Calculated properties

compound; space group; system; theory; remark; result; experiment
ordered W₀.₅Mo₀.₅Sb; P6̄m2; ε_biax = +1.6% in the (101̄0) plane; GGA-PBE; -; volume 20.3 Å3/atom; -
Nb3 Pd4 Si4 W1; Pm; -; vdW-DF; doubtful: it includes the strain energy of another functional's geometry; formation energy -0.36 eV/atom; -
Mo1 S4 Sn1; P3m1; -; SevenNet-0 (machine-learned potential); doubtful: it includes the strain energy of another functional's geometry; formation energy -0.48 eV/atom; -
NaAu2N; P4/mmm; -; HSE; -; calculated band gap 0.18 eV; -
Hf1 Pd1 Se4; P2/m; ε_biax = +3% in the (100) plane; rev-vdW-DF2; -; "distance from Pd to its farthest first-shell neighbor 2.624 Å; strain perpendicular to the (100) plane -3.457 %"; -
Co1 Gd2 Si3; P6/mmm; -; PBE+U; -; formation energy -0.74 eV/atom; -
lanthanum scandate; P2/m; -; MACE-MPA-0 (machine-learned potential); -; bulk modulus K 103 GPa; -
gallium(II) sulfide; P6₃/mmc; -; HSEsol; -; calculated band gap 0.00 eV; GaS (phase not stated): band gap = 2.5 eV (indirect, bulk)
ordered In₀.₇₅Ga₀.₂₅P; Amm2; strained +3.38% in shear between [100] and [010]; GGA-PBEsol; -; "energy relative to the unstrained structure 2.041 meV/atom; shear stress 0.805 GPa"; -
ordered Mg₀.₇₅Zn₀.₂₅O; C2/m; -; vdW-DF-C09; doubtful: it includes the strain energy of another functional's geometry; formation energy -2.76 eV/atom; -
Al2 N3 Y1; Cmc2₁; uniaxial [010] strain of +1%; GGA-PBEsol; -; electron effective mass m* 0.58 m₀; -
Li4 Pt1; Im3̄m; -; GGA-PBEsol; -; calculated band gap 0.00 eV; -